Computed values

| compound | space group | functional | surface energy σ [J/m²] |
|---|---|---|---|
| trigonal Mn2Fe7Si3 (10-11) | P-3m1 | r²SCAN | 2.23 |